First-principles data

crystal & space group & case & functional & remark & result \\
\hline
La2FePd6 & Fm-3m & - & r²SCAN & - & magnetization M 0.00 μB/atom \\
monoclinic CaK$_{4}$Si$_{2}$Se$_{2}$S$_{4}$ & C2, #5 & - & HSE & - & ΔE$_{f}$ -1.33 eV/atom \\
Cu3Au-type SnPt$_{3}$ & - & (1 1 1)-oriented surface & the study of a molecule's splitting in DFT (r2SCAN, on a path from the gas that only a learned potential relaxed) & on (111) & energy barrier for dissociating gaseous H$_{2}$S on the surface (r²SCAN) 0.00 eV \\
rhombohedral Ir$_{3}$La & R-3m, #166 & - & r²SCAN & - & volume 18.5 Å³/atom \\
Fe6Co6Si5Te3 & P-6 & - & r²SCAN & the magnetic order is undecided & magnetization M 0.00 μB/atom \\
cubic PbSrSe$_{2}$ & Fd-3m, #227 & - & HSEsol & - & volume 29.3 Å³/atom \\
tetragonal In$_{2}$Tl$_{2}$PtPd$_{3}$Ba$_{2}$ & P-4m2, #115 & (1 0 1)-oriented surface & r²SCAN & - & γ$_{surf}$ 0.75 J/m^2 \\
cubic Bi$_{3}$La$_{2}$Ba$_{2}$ & I2$_{1}$3, #199 & - & r2SCAN+rVV10 & - & mass density 7.45 g cm⁻³; formation energy with respect to competing phases 50 meV per atom; cohesive energy (E$_{coh}$) 4.10 eV/atom; density of states at the Fermi level 0.47 per eV per atom \\